{"formula": "the gas-phase reaction InMe2 → InMe + Me", "xc": "r²SCAN-D4//PBE0-D3(BJ)", "remark": "not checked against measurements", "BDE at 298 K [kJ mol⁻¹]": 107.8}
{"formula": "gas-phase reaction GaBr3(C2H4) → GaBr3 + C2H4", "xc": "ωB97M(2)//PBE0-D3(BJ)", "remark": "this method missed its lab check; a ligand is only loosely held", "BDE at 298 K [kJ mol⁻¹]": 37.5}
{"formula": "gas-phase reaction Hf(SMe)4 → Hf(SMe)3 + SMe", "xc": "ωB97M(2)//PBE0-D3(BJ)", "remark": "not checked against measurements", "BDE at 298 K [kJ mol⁻¹]": 388.7}
{"formula": "gas-phase reaction InMeF2 → InMeF + F", "xc": "ωB97M-V//PBE0-D3(BJ)", "remark": "not checked against measurements", "BDE at 298 K [kJ mol⁻¹]": 467.8, "ΔG (298 K, 1 bar) [kJ mol⁻¹]": 423, "ΔG (500 K, 1 bar) [kJ mol⁻¹]": 392, "ΔG (700 K, 1 bar) [kJ mol⁻¹]": 361}